Computed values

crystal, symmetry, case, method, result
ZnSnGePAs, P1, -2% biaxial strain in the (001) plane, DFT-r2SCAN, lattice constant a 3.871 Å; b 4.714 Å; c-axis lattice parameter 6.290 Å; calculated density 5.651 g/cm³; average nearest-neighbour interatomic distance 2.441 Å; shortest Sn–X distance (X in the first shell) 2.577 Å
tetragonal Al5PAs2Sb2, I-4m2, -, HSEsol, calculated bandgap energy 1.4 eV